First-principles data

At the GGA-PBEsol level, Y2NAs in P3m1, #156 shows a volume of 24.0 Å³/atom. At the GGA-PBEsol level, KSnO3 in P4mm, #99 shows a volume of 16.6 Å³/atom.